Computed values

FePt3 in P4/mmm, +0.8% uniaxial strain along [001] by PBEsol → density of electronic states g(E) within roughly 0.4 eV on either side of the Fermi level 0.954 states/eV per atom, maximum local spin moment 3.226 Bohr magnetons, energy difference ΔE with respect to the unstrained lattice 0.544 meV atom⁻¹, uniaxial stress (tension positive) 1.631 GPa; vs expt.: unstrained FePt3 (Cu3Au type, Pm-3m): ordered moment = 3.3 μB (for Fe, 0 K, saturation moment)